{"formula": "[VO2(C2H4NO2)(H2O)]⁰(aq)", "case": "trigonal bipyramidal, singlet, ligand bound by 1 amine N and 1 carboxyl O; ligand, in any protonation state: glycinate", "xc": "B3LYP-D4/C-PCM with 12 explicit outer waters", "mean length of the V–O bonds to the ligand's carboxyl donors [Å]": 2.007, "mean vanadium–amine nitrogen bond length [Å]": 2.113, "V–oxo bond length (avg.) [Å]": 1.617, "average vanadium–water bond length [Å]": 1.988, "H-bond count with outer waters (solute as donor)": 3, "count of accepted hydrogen bonds from outer-sphere water": 5}